DFT results

gaseous MnF2⁻, quintet, anion of: manganese difluoride by PBE0-D3(BJ)//ωB97X-D3(BJ) => electronic energy of the septet state with respect to the quintet state 0.31 eV